First-principles data

[AM05] Na2BrCl (space group P4/nmm, #129), superlattice with a 4 + 4 repeat: average volume per atom = 25.3 Å3/atom